Calculated properties

## IrPt₂PdSi₄ in #6, +1.5% [001] uniaxial strain
DFT-PBE results
longest distance from Ir to its first shell of neighbours: 2.984 Å
mean transverse strain: -0.500 %

## Ru4Ir in Cm, -3% uniaxial strain along [010]
DFT-PBEsol results
longest distance from Ir to its first shell of neighbours: 2.726 Å
mean transverse strain: 0.718 %